DFT results

amorphous In-Ga-Zn oxide (In:Ga:Zn = 5:1:3), Zn atom (bonded to 5 O; 3.13 Å from the defect) at interstitial H (charge -1; as H on metal; nearest metals Zn at 1.7 Å, In at 1.9 Å, In at 2.9 Å, Zn at 3.1 Å and In at 3.5 Å) by r2SCAN (remark: such values missed their lab check; a learned potential made the glass; usually not the lowest form at this charge; includes a lasting rearrangement of the glass) → C_Q (e²qQ/h) of ⁶⁷Zn 25.2 MHz, η (EFG) 0.23
gaseous BeO, name: beryllium monoxide by ωB97M-V without VV10//ωB97X-D3(BJ) (remark: not checked against measurements) → electronic contribution to the mean static polarizability 3.97 Å3
reaction Ir(C2H4)2(Cp)* → Ir(C2H4)2* + (Cp)* on Ir(111) by harmonic transition-state theory on RPBE//rev-vdW-DF2 (remark: the path may rise further; only an estimate, as no saddle converged; the reactant is unbound in this method, so this means little) → log10(kf/s⁻¹) at 200 °C 6.1, log10(kf/s⁻¹) at 300 °C 7.5, log10(kf/s⁻¹) at 400 °C 8.4
gas-phase dissociative ionization e⁻ + NMe2Pr → (CH3)2NCHCH2CH3⁺ + H + 2 e⁻, parent molecule: N,N-dimethylpropylamine by B2GP-PLYP-D3(BJ)//ωB97X-D3(BJ) (remark: this method's mean absolute error is over its lab check's limit) → thermodynamic threshold energy at 0 K 8.79 eV
gas-phase dissociation SiCl2(PMe3) → SiCl2 + PMe3 by r2SCAN-D4//ωB97X-D3(BJ) (remark: not checked against measurements) → bond cleavage energy at 0 K 1.23 eV
Ruddlesden-Popper Sr4Ti3O10, (001) film at +1% biaxial strain, space group Fmm2, the ideal Ruddlesden-Popper cell's axes a ≤ b by PBEsol (remark: not checked against measurements; functionals disagree on whether it's polar; its symmetry isn't settled) → avg. Ti polar shift ∥ a 0.051 Å, b component of the average Ti polar displacement 0.051 Å, c component of the average Ti polar displacement 0.000 Å
In2O3 (amorphous), O atom (bonded to 4 In; 2.99 Å from the defect) at an O vacancy (charge +2; the missing O was bonded to 3 In; nearest metals In at 2.5 Å, In at 2.9 Å, In at 3.2 Å, In at 3.6 Å and In at 3.8 Å) by r2SCAN (remark: not checked against measurements; a learned potential made the glass; includes a lasting rearrangement of the glass; without the cell's charged background, about 0.2 eV higher per unit of positive charge; with the core hole its sign may differ) → O 1s XPS binding energy shift (initial-state approximation) referenced to the mean of all O sites in the defect-free film 0.18 eV, O 1s BE shift (initial state only, same atom, defective minus pristine) 0.24 eV
amorphous In-Ga-Zn-O (In:Ga:Zn = 3:1:1), O atom (of a hydroxyl; neighbours In at 2.12 Å (which has 7 O), In at 2.18 Å (6 O); H at 0.992 Å; 0.99 Å from the defect) at interstitial H (charge +1; as a hydroxyl; nearest metals In at 2.4 Å, In at 2.8 Å, Zn at 2.8 Å, In at 2.8 Å and In at 2.9 Å) by r2SCAN with a full core hole (remark: such values missed their lab check; a learned potential made the glass) → O K-edge absorption onset shift relative to the same atom without the defect 1.83 eV, defect-induced shift of the same atom's O K-edge absorption centroid 1.23 eV
polar orthorhombic (Pca21) HfO2 with Sn on 25% of the cation sites, stress-free, one quasi-random Hf24Sn8O64 cell, uniform polarization reversal with oxygen crossing the cation planes, through Pbcm by r2SCAN+rVV10 → average displacement of the anions with respect to the cations 0.764 Å, average dynamical charge per anion along the switching path -2.07 e
(CH3)3SiCl adsorbed on bare Rh(111), undissociated, 1.01 molecules/nm² by r2SCAN+rVV10 (remark: at best metastable, as a reacted form is lower in r2SCAN+rVV10) → Bader charge on the adsorbate (net, positive for electron loss) 0.05 e, ΔΦ -1.27 eV
gas-phase EI fragmentation RhF2(OH) + e⁻ → [RhF(OH)]⁺ + F + 2e⁻ by r2SCAN-D4//ωB97X-D3(BJ) (remark: not checked against measurements) → thermodynamic threshold energy at 0 K 13.17 eV
SiO2 on InGaZnO4 (both amorphous), Zn atom (bonded to 4 O at 1.93 to 2.06 Å; 5.5 Å into the amorphous InGaZnO4 from the interface) in a stack by HSE06 ΔSCF (remark: atoms' shifts narrowly missed their lab check; one small model of the interface) → Zn 2p XPS peak shift towards higher binding energy from the average position inside the amorphous InGaZnO4 -0.14 eV